Simulation summary

monoclinic hafnium oxide (P21/c, No. 14), complex of Hf-site Sc and the Li interstitial, charge +1, spin 1/2, about C1 symmetry, nucleus: Hf with 7 O at 2.03 to 2.27 Å, 2.27 Å from the atom with the most spin
functional: DD-PBE0 on HSE06 geometries
remark: the isotropic part lacks core polarization
isotropic hyperfine coupling constant of ¹⁷⁷Hf: -10.7 MHz
¹⁷⁷Hf dipolar HFC A_dip (A∥ = A_iso + 2A_dip): -0.33 MHz